When the Ni-Mg-Mn-Sn compound Ni$_4$MgMnSn$_2$ (P4/mmm) is calculated with DFT (PBE), the density is 7.998 g/cm³, the mean distance to the nearest neighbour is 2.631 Å, the mean distance from Mn to its 8 nearest neighbours is 2.612 Å and the mean distance from Mg to its 8 nearest neighbours is 2.688 Å. When MgBe5B4O12 (P2/m) is calculated with DFT (PBEsol), the density is 3.141 g/cm³, the mean distance to the nearest neighbour is 1.515 Å, the lattice constant a is 4.334 Å, the lattice constant b is 7.765 Å, the lattice constant c is 4.838 Å and the β of the conventional cell is 98.55 °. We ran DFT (r2SCAN) on thallium scandium aluminum fluoride (Tl$_2$ScAlF$_8$) (I4/mmm) and found that its density is 5.572 g/cm³, its mean distance to the nearest neighbour is 2.041 Å, its lattice constant a is 5.404 Å, its lattice constant c is 12.91 Å, its mean distance from Al to its 6 nearest neighbours is 1.799 Å and its mean distance from Sc to its 6 nearest neighbours is 2.006 Å. We ran DFT (PBEsol) on HfSn2GeSi2N8 (Pm) and found that its density is 5.762 g/cm³, its mean distance to the nearest neighbour is 1.845 Å, its lattice constant a is 8.123 Å, its lattice constant b is 3.178 Å, its lattice constant c is 8.301 Å and its β of the conventional cell is 118.0 °. We ran DFT (PBE) on BaCaLiMgZn$_2$ (Pm) and found that its density is 3.610 g/cm³, its mean distance to the nearest neighbour is 3.057 Å, its lattice constant a is 6.032 Å, its lattice constant b is 9.687 Å, its lattice constant c is 6.117 Å and its β of the conventional cell is 119.1 °. We ran DFT (PBEsol) on ordered In$_{0.75}$Ga$_{0.25}$Te (I422) and found that its density is 6.520 g/cm³, its mean distance to the nearest neighbour is 2.986 Å, its lattice constant a is 8.178 Å, its lattice constant c is 7.042 Å, its mean distance from In to its 4 nearest neighbours is 3.037 Å and its mean distance from Ga to its 4 nearest neighbours is 3.452 Å. When lithium tantalum oxide (LiTaO$_3$) (C2/m) is calculated with DFT (PBE), the density is 6.282 g/cm³, the mean distance to the nearest neighbour is 1.994 Å, the lattice constant a is 5.110 Å, the lattice constant b is 9.684 Å, the lattice constant c is 5.142 Å and the β of the conventional cell is 101.4 °. In experiments on LiTaO3 (R3c), the density is 7450 kg/m³ (single crystal, trigonal 3m). When khatyrkite (Al$_2$Cu) is calculated with DFT (PBE), the density is 4.363 g/cm³ and the mean distance to the nearest neighbour is 2.534 Å. When it is measured, the density is 4.35 g/cm³. We ran DFT (r2SCAN) on niobium cadmium antimonide (Nb$_2$Cd$_3$Sb$_4$) (P$\bar{4}$3m) and found that its density is 6.378 g/cm³, its mean distance to the nearest neighbour is 2.748 Å, its lattice constant a is 6.407 Å and its mean distance from Sb to its 5 nearest neighbours is 2.791 Å. We ran DFT (PBE) on potassium tantalum niobium oxide (K$_2$TaNbO$_6$) (Imm2) and found that its density is 5.618 g/cm³, its mean distance to the nearest neighbour is 2.098 Å, its lattice constant a is 5.742 Å, its lattice constant b is 8.006 Å, its lattice constant c is 5.761 Å and its mean distance from Nb to its 6 nearest neighbours is 2.028 Å. We ran DFT (PBEsol) on Ti2Pt2SiGe (P-4m2) and found that its density is 9.583 g/cm³, its mean distance to the nearest neighbour is 2.538 Å, its mean distance from Ge to its 4 nearest neighbours is 2.570 Å and its mean distance from Si to its 4 nearest neighbours is 2.522 Å. When Mg$_2$SnSiN$_4$ (Pc) is calculated with DFT (PBEsol), the density is 4.271 g/cm³, the mean distance to the nearest neighbour is 1.869 Å, the lattice constant a is 5.248 Å, the lattice constant b is 5.604 Å, the lattice constant c is 8.454 Å and the β of the conventional cell is 128.2 °. When AlB$_2$N$_3$ (Amm2) is calculated with r2SCAN+rVV10, the density is 2.532 g/cm³, the mean distance to the nearest neighbour is 1.513 Å, the lattice constant a is 6.260 Å, the lattice constant b is 8.116 Å, the lattice constant c is 4.679 Å and the mean distance from B to its 3 nearest neighbours is 1.462 Å. When titanium tantalum niobium silicide (Ti$_6$TaNbSi$_8$) (Cmmm) is calculated with DFT (PBEsol), the density is 5.608 g/cm³, the mean distance to the nearest neighbour is 2.589 Å, the lattice constant a is 7.129 Å, the lattice constant b is 8.643 Å, the lattice constant c is 7.552 Å and the mean distance from Ta to its 12 nearest neighbours is 2.766 Å. We ran DFT (PBEsol) on the Ir-Ag-Cu compound Ir$_9$Ag$_2$Cu (Pm) and found that its density is 19.49 g/cm³, its mean distance to the nearest neighbour is 2.661 Å, its lattice constant a is 6.464 Å, its lattice constant b is 2.723 Å, its lattice constant c is 10.08 Å and its β of the conventional cell is 105.3 °. When Mg2ZnSi3N6 (Cm) is calculated with PBE+D3(BJ), the density is 3.663 g/cm³, the mean distance to the nearest neighbour is 1.780 Å, the lattice constant a is 5.298 Å, the lattice constant b is 9.174 Å, the lattice constant c is 5.554 Å and the β of the conventional cell is 108.6 °.